Simulation summary

NaRaSF (#129) was studied in PET-MAD-S 1.6 (machine-learned potential) (remark: without LO-TO splitting), where its top zone-centre optical mode equals 284 cm⁻¹. Within PET-OMat-S (machine-learned potential), Mg3Cd3S2Se4 (#156) is found to have a G_Hill of 16.42 GPa, a modulus of elasticity (Hill average) of 44.15 GPa, a C11 of 70.83 GPa, a C12 of 39.11 GPa, a C13 of 33.23 GPa and a C33 of 73.39 GPa. Nb5In3 (Cmmm) was studied in PET-OMat-S (machine-learned potential), where its volume per atom equals 19 Å3/atom. Within DFT (PBEsol), ordered Ga0.25Al0.75N (#166) (uniaxially strained by -1.5% along [1-100]) (remark: without LO-TO splitting) is found to have a top zone-centre optical mode of 817 cm⁻¹. K4NiP2S8 (P-1) was studied in r2SCAN meta-GGA, where its volume per atom equals 26 Å3/atom. PtRbF6 (#166) was studied in SevenNet-l3i5 (machine-learned potential) (remark: doubtful: the cell's symmetry or starting geometry may have kept it from a lower structure), where its volume per atom equals 17 Å3/atom. AlCsSe3 (#9) (biaxial ε∥ = -0.8%, (001) plane) was studied in BEEF-vdW, where its computed band gap equals 1.8 eV. Within r2SCAN meta-GGA, SrCAs2 (#166) is found to have a lowest optical phonon frequency at Γ (imaginary shown as negative) of 78.03 cm⁻¹.